Calculated properties

| Crystal | System | Functional | Remark | XPS chemical shift of Cu 2p3/2 from the substrate component [eV] |
|---|---|---|---|---|
| bare Cu2O(111) | surface Cu atom (bonded to O, and to Cl of the adsorbate; 0.6 Å below the adsorbate-free surface's top heavy atom) beside reacted SiH2Cl2 (split into ClH2Si (on Cu and O) and Cl (on Cu)), coverage 0.81 per nm² | HSE06 ΔSCF on r2SCAN+rVV10 geometries | its lab check passed, but had no case like this; another termination may be more stable; the surface is metastable, as it has a lower form; includes a rearrangement of the slab; other products may be lower; less sure for a transition metal in a compound | 0.39 |